{"compound": "HfO2: polar orthorhombic HfO2 with 3 Si and 1 H added, and 3 Hf removed, in charge state −1, structure 3ddeb6", "method": "PBEsol", "relative energy (starting structure = 0) [eV]": -0.07}
{"compound": "Si: the Si(001) surface with 1 Cl and 2 Ge added, structure a812ce", "method": "PBEsol", "relative energy (starting structure = 0) [eV]": -1.01}
{"compound": "SiO2: α-quartz with 2 B and 3 O added, in charge state −2, structure 8ac648", "method": "PBEsol", "relative energy (starting structure = 0) [eV]": -1.13}
{"compound": "Ge: germanium with 2 C added and 3 Ge removed, structure 0c2f40", "method": "PBEsol", "relative energy (starting structure = 0) [eV]": -0.07}